formula & space group & case & theory & remark & result \\
\hline
4H-SiC & P6$_3$mc, No. 186 & vanadium substituting for silicon, 4H polytype, quasi-cubic Si site, q = -1, spin moment 2 μ$_B$, defect density 1e20 cm⁻³, without phonon-carrier scattering & HSE06 (partly with r2SCAN force constants) + T-matrix and Boltzmann transport & the same calculation in r2SCAN missed its lab check on dopants that give free carriers; the defect's scattering is probably a little low; leaves out scattering by the defect's spin or reorientation; from a small supercell, whose images affect the defect strongly & mean phonon scattering rate at 2 THz due solely to defect-induced IFC changes 0.14 ns⁻¹; mean phonon scattering rate at 3 THz due solely to defect-induced IFC changes 0.76 ns⁻¹; mean phonon scattering rate at 4 THz due solely to defect-induced IFC changes 2.8 ns⁻¹; mean phonon scattering rate at 6 THz due solely to defect-induced IFC changes 54 ns⁻¹; mean phonon scattering rate at 8 THz due solely to defect-induced IFC changes 120 ns⁻¹; mean phonon scattering rate at 12 THz due solely to defect-induced IFC changes 44 ns⁻¹ \\
gaseous WO2H & - & name: hydridodioxotungsten & PBE0-D3(BJ)//ωB97X-D3(BJ) & not checked against measurements & ionisation energy (vertical) 9.56 eV; adiabatic IP 9.02 eV; E(neutral) − E(anion) with both at the neutral equilibrium geometry 1.81 eV \\
peroxide O-O bond arising from self-trapping of holes (net charge +2) in low-density InGaZnO$_4$ glass (ρ = 4.75 g·cm⁻³) & - & within a few Å of a VBM O site, initial bond lengths: O–Zn 1.92 and 1.94 Å, O–In 2.12 Å & HISS & a learned potential made the glass; not checked against measurements, and a related check on crystals missed; one site in one model; includes a lasting rearrangement of the glass & (2+/0) defect level below the bottom of the conduction band 2.11 eV; (2+/0) defect level above the top of the valence band 1.29 eV \\
trimethylaluminium on clean Ni(111) & - & intact molecule, surface coverage 1.20 nm^-2 & vdW-DF2 & at best metastable, as a reacted form is lower in r2SCAN+rVV10 & length of the shortest adsorbate-to-surface C-Ni bond 2.10 Å \\
bond scission of adsorbed Al(CH$_3$)Cl that gives Al(CH$_3$)* and Cl* on copper (111) & - & - & harmonic transition-state theory on rev-vdW-DF2 & this method missed its lab check on barriers; the saddle has no imaginary mode on a rigid slab & log10 of the forward rate constant in s⁻¹ at 200 °C 9.6; log10 of the forward rate constant in s⁻¹ at 300 °C 10.1; log10 of the forward rate constant in s⁻¹ at 400 °C 10.5; log10 k$_b$ (s⁻¹ per site, unit coverages) at 300 °C 12.0 \\
clean GaAs(110) & - & reaction Zn(CH3)2(g) → ZnCH3* + CH3* (dissociative adsorption; ZnCH3 goes to the As atom and CH3 to the Ga atom) at two bonded surface atoms (bare Ga and bare As), 1.35 nm² cell & RPBE//r2SCAN+rVV10 & not checked against measurements & adsorption energy of the reactant before it reacts (negative values mean binding) 0.38 eV; ΔE$_{rxn}$ from the separated reactants to the product -0.33 eV \\
Sr3In11 & Immm & r2SCAN structure, axes a < b < c & DFT-r2SCAN & - & ρ₀λ product along a (constant mean free path approximation) 19.0 ×10⁻¹⁶ Ω m²; ρλ along the b axis at constant λ 24.8 ×10⁻¹⁶ Ω m²; c-axis ρ₀λ figure of merit in the constant-mean-free-path approximation 20.5 ×10⁻¹⁶ Ω m²; resistivity-mean free path product ρλ in the constant-λ approximation (from the orientationally averaged conductivity) 21.2 ×10⁻¹⁶ Ω m² \\
GeH4 adsorbed on TiN(111), with a full layer of O in the places of the next N & - & coverage 1.08 per nm², intact & vdW-DF2 & not checked against measurements; an idealized termination & binding energy to the surface (negative if bound) -0.21 eV \\
hydroxylated monoclinic ZrO2(-111), with 4.5 bridging OH per nm² & - & reaction O-H* + Ru(tmm)(CO)3 → O-Ru(CO)3(tmm·H)* (Ru(tmm)(CO)3 = tricarbonyl(trimethylenemethane)ruthenium) at a full inhibitor layer of butanethiol (bound by BuSH + OH* → C4H9S* + H2O; 3.0 per nm²), 1.33 nm² cell, gas at 10 Pa & transition-state theory on r2SCAN+rVV10 & not checked against measurements; with estimated vibrations & log10 of the prefactor of the reaction from the adsorbed state in s⁻¹ at 250 °C 13.2; log10 of the rate constant from the adsorbed state in s⁻¹ at 250 °C 0.0 \\
the gas-phase dissociation NiPr2 → (CH3)2CHNC(CH3)2 + H & - & parent molecule: diisopropylaminyl radical & B2GP-PLYP-D3(BJ)//ωB97X-D3(BJ) & not checked against measurements & 0 K bond dissociation energy 1.13 eV \\
amorphous InGaZnO_x (In/Ga/Zn molar ratio 10/1/1) & - & Ga atom (bonded to 4 O; 3.20 Å from the defect) at interstitial H (charge +1; as a hydroxyl; nearest metals In at 2.6 Å, In at 2.6 Å, In at 3.0 Å, In at 3.1 Å and In at 3.2 Å) & HSE06 on r2SCAN geometries & such values missed their lab check; a learned potential made the glass; includes a lasting rearrangement of the glass; the sign means little, as η is near 1 & ⁷¹Ga quadrupolar coupling constant C_Q -15.9 MHz \\
CH$_3$C/Al$_3$Ta(110) adlayer system with Al termination & - & 1.4 nm² surface supercell & optB88-vdW//rev-vdW-DF2 & not checked against measurements; the surface itself rearranges; at best metastable in rev-vdW-DF2; lies above a mixture of thinner and denser layers in rev-vdW-DF2 & mean formation energy per adsorbate at 9.3 per nm², against CH$_4$(g) and H$_2$(g) 2.59 eV \\
chlorine-modified In$_2$O$_3$(111) (bixbyite, bare starting surface, 3.4 substitutions/nm², each replacing one O with 2 Cl) & - & reaction O(surface) + 2 HCl(g) → 2 Cl(surface) + H2O(g), surface unit cell of 1.78 nm² & (RPA+rSE)@PBEsol//r2SCAN+rVV10 & not checked against measurements; a rebuilt layer, which a real surface needn't reach & average ΔE of reaction over the coverage range from zero to the present coverage -2.06 eV \\
silanol-terminated SiO$_2$(101) in the α-cristobalite structure, α$_{OH}$ = 4.9 OH/nm² (single silanols only) & - & reaction O-HfCl3* + iPrOH → O-HfCl2(OiPr)* + HCl (co-reactant's ligand exchange; following O-H* + HfCl4 → O-HfCl3* + HCl; the grafted Hf is bonded to one O and one OH of the surface), surface cell area 1.63 nm² & transition-state theory on ωB97M-V//r2SCAN+rVV10 & r2SCAN+rVV10 missed its lab check on barriers; the products lie above the transition state & decadic logarithm of the rate per available site in 1/s, from the gas phase over the barrier, at 1 Torr and 200 °C 1.8; decadic logarithm of the rate per available site in 1/s, from the gas phase over the barrier, at 1 Torr and 300 °C 1.5; decadic logarithm of the rate per available site in 1/s, from the gas phase over the barrier, at 1 Torr and 400 °C 1.3; log10(k/s⁻¹) from the adsorbed state at 100 °C -0.9; log10(k/s⁻¹) from the adsorbed state at 200 °C 2.0; log10(k/s⁻¹) from the adsorbed state at 300 °C 3.9 \\
Ni–Sr pair (neutral atoms, isolated) & - & head-on approach along the lowest potential curve found, at the stated c.m. energy & scalar-relativistic ωB97M-V & not checked against measurements & closest-approach distance at 1000 eV 0.593 Å; closest-approach distance at 3000 eV 0.4121 Å \\
Re$_7$B$_3$ & P6$_3$mc, No. 186 & crystal structure from r2SCAN & r2SCAN + Boltzmann transport with a constant mean free path & this method missed its lab check; a component's sign depends on the scattering that is assumed; the bands' parts of the mean Hall coefficient nearly cancel, so unequal scattering could change even its sign & ordinary low-field Hall coefficient R$_H$ for B ∥ a at 295 K (negative for electrons) 0.106 ×10⁻¹⁰ m³/C; ordinary Hall coefficient R$_0$ in the low-field limit (T = 295 K, H ∥ c, negative for electrons) -2.02 ×10⁻¹⁰ m³/C; ordinary ⟨R$_H$⟩ (295 K, B → 0, orientation average) -0.603 ×10⁻¹⁰ m³/C \\
aqueous etching reaction in which HF acts with HCl to split the Si–N bond of Si(OH)$_3$-N(SiH$_3$)$_2$ (a model cluster for Si3N4) & - & associative route in 1 M pre-associated etchant with 3 extra explicit solvent waters & ωB97M-V/C-PCM//B3LYP-D4 & this method missed its lab check; the change with temperature is unreliable; ωB97M-V's Si-N barriers are far below those from measured etch rates & log₁₀(k$_{TST}$/s⁻¹) per bond (80 °C, [preassociated etchant] = 1 M) 4.4 \\
Mo & Im$\bar{3}$m, No. 229 & substitutional silicon dopant & DFT-r2SCAN & the same calculation in PBEsol missed its lab check & V$_{rel}$ -3.6 Å^3; dE_f/dε for biaxial strain in the (110) plane, tension positive 69 meV/%; strain derivative of the defect formation energy under uniaxial tension along [100] 31 meV/% \\
adlayer of RuCp on Ru/Si-terminated CsCl-type RuSi(110) & - & 0.97 nm² surface supercell & r2SCAN+rVV10//rev-vdW-DF2 & not checked against measurements; lies above a mixture of thinner and denser layers in rev-vdW-DF2; may be too high, as it was run without spin & integral formation energy per adsorbate at 2.1 nm⁻², Ru(s)/CH$_4$(g)/H$_2$(g) references 6.00 eV \\
appearance of Br⁺ from gaseous SeO$_2$Br$_2$ under electron impact (co-products: SeO$_2$Br + 2 e⁻) & - & - & CCSD(T)//ωB97X-D3(BJ) & not checked against measurements & thermochemical threshold at 0 K 13.16 eV \\
the aqueous cleavage of the Sn-O bond of Sn(OH)3-OZn(OH)(H2O)2 (a cluster model of an oxide of In, Ga, Zn or Sn, such as IGZO or ITO) by HF with H3O⁺ & - & 3 further explicit waters, etchant at 1 mol/L, its parts already together, a path on which the metal first binds the new group & B3LYP-D4/C-PCM & this method missed its lab check; the metal has fewer neighbors than in many solids, so may react far more easily than its film; the metal may hold too few waters; ωB97M-V's barriers on metals are below measured ones; forms with a further bridge, which can be much lower, were left out & ΔG at 25 °C from the lower to the upper of the two points defining the ωB97M-V barrier 31.8 kJ mol⁻¹ \\
C11b MoSi2(110) / 1 atomic plane of rock-salt TiN(001) / C11b MoSi2(110) junction & - & bottom layer first, near-coincidence cell with 6, 12 and 6 surface unit cells, strain no more than 2.5%, twist angles between neighbouring crystals' close-packed directions θ$_1$ = 3°, θ$_2$ = 3° & DFT-r2SCAN & an idealized interface; a layer is distorted or partly rebuilt & net charge per unit area of the bottom MoSi$_2$ from Bader analysis 0.0 e/nm²; σ$_{Bader}$(TiN) -0.5 e/nm²; net charge per unit area of the upper MoSi$_2$ from Bader analysis 0.5 e/nm² \\
the CsCl-type RuAl(110) / 4 atomic planes of Mo2N (fcc metal with ordered N in half of its octahedral holes)(001) / CsCl-type RuAl(110) junction & - & listed from the bottom up, matched at 7:5:7 surface cells, strained by up to 1.2%, each crystal's close-packed rows turned from the last one's by 9° then 9° & DFT-r2SCAN & an idealized interface & net charge per unit area of the bottom RuAl from Bader analysis 0.5 e/nm²; σ$_{Bader}$(Mo$_2$N) -1.0 e/nm²; net charge per unit area of the upper RuAl from Bader analysis 0.5 e/nm² \\
dissociation of adsorbed Ta(CH$_3$)$_2$Cl into Ta(CH$_3$)$_2$* and Cl* on Si-terminated TaSi$_2$(10$\bar{1}$2) & - & - & rev-vdW-DF2 & - & breaking Ta-Cl bond distance at the TS 3.51 Å; magnitude of the TS imaginary frequency with the slab atoms held fixed 95 1/cm; q$_{Bader}$(ads) at the TS -0.16 e; ZPE(TS) − ZPE(reactant state) -0.05 eV \\
wurtzite AlN with Be on 4.17% of the cation sites and O on 4.17% of the anion sites & - & stress-free, one quasi-random Al46Be2N46O2 cell, single domain & DFT (LDA) & the same calculation in r2SCAN+rVV10 missed its lab check & piezoelectric strain coefficient d$_{33}$ 6.1 pm/V; piezoelectric strain coefficient d$_{31}$ -2.4 pm/V; piezoelectric strain coefficient d$_{15}$ -2.8 pm/V; d$_{33}$,f of a substrate-clamped film along the c axis 4.61 pm/V \\
H interstitial in amorphous In-Ga-Zn-O (In:Ga:Zn = 2:2:1) & - & averaged over 3 sites with the hydroxyl O coordinated by 1 In and 1 Zn, E$_F$ at the CBM, referenced to ½H$_2$ & DFT-HSE06 & a learned potential made the glass; not checked against measurements & formation energy in charge state +1 -0.84 eV \\
displacement of 2 H$_2$O from [Zn(H$_2$O)$_6$]²⁺(aq) by C$_3$H$_6$NO$_2$⁻(aq) to form [Zn(C$_3$H$_6$NO$_2$)(H$_2$O)$_4$]⁺(aq) & - & ligand, in any protonation state: β-alaninate & PBE0-D3(BJ)/SMD//B3LYP-D4 with no outer waters & the same calculation in ωB97M-V/SMD missed its lab check; the method's mean absolute error on like measurements is 8.8 log units & lg K for complex formation at 25 °C 13.2 \\
bare Ru(0001) & - & reaction [C4H10O3P]H* + Hf(NMe2)4 → [C4H10O3P]Hf(NMe2)3* + HNMe2 (Hf(NMe2)4 = tetrakis(dimethylamido)hafnium) at a full inhibitor layer of butylphosphonic acid (bound by BuPO3H2 → PC4H10O3* + ½ H2; 5.7 per nm²), less one molecule per cell,, 1.57 nm² cell, gas at 10 Pa & transition-state theory on optB88-vdW//r2SCAN+rVV10 & not checked against measurements; a chelated product may be lower; a lower path may exist; a product has no bond to the surface, and might desorb; an inhibitor lifts off the surface, over an unknown barrier; from a constrained structure, not a true saddle; the reference layer relaxed to a lower form; with estimated vibrations & log10 of the back-reaction rate constant in s⁻¹ at 250 °C 0.7 \\
amorphous InGaZnO_x (In/Ga/Zn molar ratio 4/2/3) & - & O atom (bonded to 2 In, 1 Ga and 1 Zn; 3.04 Å from the defect) at interstitial H (charge -1; as H on metal; nearest metals Zn at 1.8 Å, In at 1.9 Å, Zn at 3.0 Å, Zn at 3.1 Å and In at 3.2 Å) & LAK on r2SCAN geometries & such values missed their lab check; a learned potential made the glass; usually not the lowest form at this charge & ¹⁷O quadrupolar coupling constant C_Q 2.44 MHz \\
the gas-phase oxidative addition NiCl2 + HCl → NiHCl3 & - & - & PW6B95-D3(BJ)//ωB97X-D3(BJ) & the same calculation in ωB97M-V missed its lab check on transition metals' reaction enthalpies; a species has a lower, rearranged form & H(products) − H(reactants) at 298 K 209.3 kJ mol⁻¹ \\
gas-phase electron-impact dissociative ionization SbO + e⁻ → Sb⁺ + O + 2e⁻ & - & - & PBE0-D3(BJ)//ωB97X-D3(BJ) & not checked against measurements; an atom's spin-orbit lowering may be too small & thermochemical threshold at 0 K 12.75 eV \\
In$_2$RuLi & Fm$\bar{3}$m, No. 225 & crystal structure from r2SCAN & r2SCAN + SOC & - & average Fermi velocity 7.35 ×10⁵ m/s \\